GaAs (gallium monoarsenide) (F-43m, No. 216), ISF lying in the (111) plane, ε_⊥ = −3% (tension positive), energies as enthalpies at the resulting constant normal stress by HSE06 on r2SCAN geometries (remark: not checked against measurements) => fault energy per unit area 62.0 mJ/m²
gas-phase ion-pair formation e⁻ + Ta(NtBu)(NEt2)2 → Ta(NEt2)2⁺ (rearranged) + NtBu⁻ + e⁻ by B2GP-PLYP-D3(BJ)//ωB97X-D3(BJ) (remark: not checked against measurements; a ground state's spin is unsure) => thermochemical onset at 0 K 11.42 eV
organosilicate glass (SiCOH) with two methyl groups to three Si (modelled as Si27C18O45H54), one CH4 molecule, at one cell's bottleneck, centred 1.69 Å from the nearest atom of the undisturbed glass, closest contact H to H 2.03 Å by transition-state theory on r2SCAN+rVV10 (remark: not checked against measurements; the glass is a bond-switching model; uncertain by an order of magnitude or more; a real film may be far more permeable) => base-10 logarithm of the gas permeability of that cell in mol/(m·s·Pa) at 25 °C in the dilute limit -26.1, base-10 logarithm of the gas permeability of that cell in mol/(m·s·Pa) at 200 °C in the dilute limit -21.8, base-10 logarithm of the gas permeability of that cell in mol/(m·s·Pa) at 400 °C in the dilute limit -19.5
LiAl (Fd-3m), Al vacancy by RPBE (remark: not checked against measurements; its lowest form is Li vacancy plus Li on Al's site) => E_bind (Li vacancy and Li on Al's site, isolated defects minus complex) -0.07 eV
oxygen replacing one host atom in the outermost plane of the copper (111) surface, O shifts off the site during geometry optimization by rev-vdW-DF2 (remark: this method missed its lab check on pure metals) => substitution energy of O for Cu (O referenced to gas-phase H2O minus H2, Cu to solid Cu) 1.62 eV, segregation energy relative to the equivalent site 4.1 Å below the surface (negative if this site is favored) -0.92 eV
Ga-for-Al substitution at the (21-30) 180° domain wall of wurtzite-structure AlN, array of kinks spaced 2.5 cells apart on an IDB*, wall moves as the kinks move, defect of charge 0, wall area 123 Å²/defect by HSE06 on r2SCAN+rVV10 geometries (remark: not checked against measurements) => defect-to-DW binding energy (positive means attraction) 0.002 eV, magnitude of the defect energy difference between the two domains 0.000 eV
sinoite (disilicon dinitride oxide), point defect Ga(Si), using elemental reference phases for the atomic chemical potentials by rev-vdW-DF2 with HSE06 band edges (remark: not checked against measurements) => defect formation energy at mid-gap 2.12 eV, most stable charge state with the Fermi level at midgap -1 e
reaction SiHCl3(g) + SiH4(g) → SiH3SiCl3(g) + H2(g) by PBE0-D3(BJ)//ωB97X-D3(BJ) (remark: not checked against measurements) => singlet TS enthalpy relative to isolated reactants (T = 298 K) 259.9 kJ mol⁻¹
amorphous oxide with a metal composition of In:Ga:Zn = 1:2:1, Ga atom (bonded to 5 O; 2.57 Å from the defect) at interstitial H (charge -1; as a hydroxyl; nearest metals Ga at 2.5 Å, Ga at 2.6 Å, Ga at 2.6 Å, Ga at 2.6 Å and In at 2.6 Å) by r2SCAN (remark: not checked against measurements; a learned potential made the glass; metals trap two of the electrons, and in HSE06 such forms are almost never as stable as charge +1; without the cell's charged background, about 0.2 eV higher per unit of positive charge; with the core hole its sign may differ) => Ga 1s XPS binding energy shift (initial-state approximation) referenced to the mean of all Ga sites in the defect-free film -0.14 eV, defect-induced initial-state shift in the Ga 1s binding energy of the same atom -0.04 eV
gaseous SiCl2(NH3) by PBE0-D3(BJ) => Si-Cl internuclear separation (center-ligand) 2.146 Å, Si-N internuclear separation (center-ligand) 2.035 Å, IAO charge on the central Si 0.50 e, q_Bader(Si), central atom 1.52 e
SiMe3Cl adsorbed on hydroxylated β-Ga2O3(010), with 5.8 terminal OH and 5.8 bridging OH per nm², coverage 0.73 per nm², reacted: split into SiC3H9 (on O) and Cl (on Ga), 1 Si-Cl bond opened by r2SCAN+rVV10 (remark: not checked against measurements; other products may be lower) => ΔE_ads, reactive, from the gas phase (exothermic < 0) -1.75 eV
the reaction Ru(Me-amd)* → Ru* + Me-amd* on Ru(10-15), Me-amd: N,N'-dimethylacetamidinate by r2SCAN+rVV10//rev-vdW-DF2 (remark: this method puts whole depositions too far uphill) => ΔE_rxn (species adsorbed separately) -0.18 eV
TaC (tantalum(IV) carbide) (Fm-3m, No. 225), randomly distributed Ru_Ta substitutional defects, 24% of Ta sites, equivalent to 12.0 per 100 total lattice sites by PBEsol => DOS at E_F 0.27 states/(eV atom)
diamond cubic elemental silicon, Pt(Si)–O(i), charge +1, spin 1/2, about Cs symmetry, nucleus: Si with 4 Si at 2.35 to 2.36 Å, 5.84 Å from the atom with the most spin, mean of 2 alike by r2SCAN on HSE06 geometries (remark: probably depends on the cell's size) => integrated spin magnetization in the atom's Voronoi volume 0.022 electrons
the reaction CH3F* → CH3* + F* on Si-terminated tetragonal WSi2(112) by r2SCAN+rVV10//rev-vdW-DF2 (remark: not checked against measurements) => ΔE_rxn (species adsorbed separately) -3.43 eV
elementary step cyclo[CH(SiH)CHCHCHCH]_ads → cyclo[CH(Si)CHCHCHCH]_ads + H_ads at the Si-terminated TaSi2(10-12) surface by optB88-vdW//rev-vdW-DF2 (remark: not checked against measurements) => ΔE_rxn (species adsorbed separately) -0.21 eV